Computed values

Task: estimate the TM result for Mo3MnS8 (R-3m, no. 166) (remark: doubtful: it includes the strain energy of another functional's geometry).
Answer: energy of mixing from MnS2 and MoS2 in the R-3m structure 61.29 meV/atom